DFT results

Q: What does HSE06 give for SSn6Te5 in P-3m1 (biaxially strained by -3% in the (10-10) plane)?
A: The mean atomic volume is 30 Å^3/atom.

Q: What does HSE03 give for Ba2TaSnO6 (barium tantalum tin oxide) in P4/mmm (P = 4 GPa)?
A: The density of states N(E) averaged over approximately EF ± 0.2 eV is 0.092 states/eV per atom.

Task: estimate the PBEsol result for Cu2GeS3TeZn in Cm.
Answer: mean atomic volume 20 Å^3/atom

Q: What does r²SCAN give for AsAuTe4 in C2/m (+1.5% axial strain along [100] at fixed cross-section)?
A: The density of states N(E) averaged over approximately EF ± 0.2 eV is 0.512 states/eV per atom, the elastic strain energy is 1.579 meV atom⁻¹ and the axial stress under uniaxial loading (tensile positive) is 1.237 GPa.

Task: estimate the PBEsol result for Rh2In3 intermetallic in P-3m1.
Answer: mean atomic volume 19 Å^3/atom

Task: estimate the HSE06 result for BaSr2WO6 in C2/m (remark: doubtful: it includes the strain energy of another functional's geometry).
Answer: formation energy referenced to the C2/m phases of Ba3WO6 and Sr3WO6 55.82 meV atom⁻¹

Task: estimate the PBEsol result for W2RuNi intermetallic in I4/mmm.
Answer: mean atomic volume 14 Å^3/atom

Q: What does r2SCAN+D3(BJ) give for As2Ga3InSb2 in R3m?
A: The formation energy per atom is -0.3 eV per atom.

Task: estimate the r²SCAN result for CaZrP2 (calcium zirconium phosphide) in R-3m.
Answer: formation energy per atom -1.5 eV per atom

As measured, TeO2 (amorphous) has an optical gap of 3.44 eV.
Task: estimate the r2SCANh result for tellurium dioxide in Fdd2 (remark: doubtful: the step to a band edge, which was taken from another method's bands, may not hold here).
Answer: theoretical energy band gap 4.3 eV

Task: estimate the PET-OMAD-S (machine-learned potential) result for Mg2BeHgZn2Te3S3 in P1.
Answer: mean atomic volume 24 Å^3/atom

Task: estimate the PBEsol result for Fe2RuCd3 intermetallic in P4/mmm.
Answer: mean atomic volume 16 Å^3/atom

Q: What does r²SCAN give for In5Ga2N7 (indium gallium nitride) in I-4m2?
A: The ρ is 6.734 g/cm³, the average nearest-neighbor distance is 2.081 Å, the length of lattice vector a is 3.420 Å, the unit-cell edge length c is 34.22 Å and the average nearest-neighbor distance at the 4-coordinate N site is 2.105 Å.

Task: estimate the SOGGA result for NbNi2In intermetallic in Fm-3m.
Answer: density of states N(E) averaged over approximately EF ± 0.2 eV 0.638 states/eV per atom and ⟨vF⟩ 3.188 10⁵ m/s

Task: estimate the PBEsol result for Mg3ZnO4 (magnesium zinc oxide) in Pm-3m (biaxially strained by -1% in the (001) plane).
Answer: mean atomic volume 9 Å^3/atom

Q: What does PET-OMat-S (machine-learned potential) give for ScMgLa2 intermetallic in Pmm2?
A: The mean atomic volume is 30 Å^3/atom.

Q: What does optB88-vdW give for Nb2Ru intermetallic in P-3m1 (remark: without LO-TO splitting)?
A: The highest optical phonon frequency at Γ is 241 cm⁻¹.

Task: estimate the HSE06 result for Mg2NiCu3 intermetallic in R-3m.
Answer: mean atomic volume 14 Å^3/atom

Task: estimate the r²SCAN result for LaAuS2O in P21.
Answer: mean atomic volume 23 Å^3/atom

Q: What does PET-OMAD-S (machine-learned potential) give for AlGaIn2P3Sb in Cm (biaxially strained by +1% in the (001) plane)?
A: The mean atomic volume is 25 Å^3/atom.

Q: What does PET-OMAD-S (machine-learned potential) give for Hg5Se4Te in R3m?
A: The lowest zone-center optical phonon frequency (negative if imaginary) is 14.19 cm⁻¹.

Q: What does PBEsol give for AsB4N2P in P3m1?
A: The formation energy per atom is -0.1 eV per atom.

Task: estimate the PBEsol result for Sc7GaN8 (scandium gallium nitride) in Cmmm (lattice fixed to that of Sc7InN8).
Answer: theoretical direct band gap 0.252 eV

Q: What does PET-OMat-S (machine-learned potential) give for Hg2SeTe3Zn2 in Pmm2?
A: The Debye temperature from elastic constants is 171.5 K.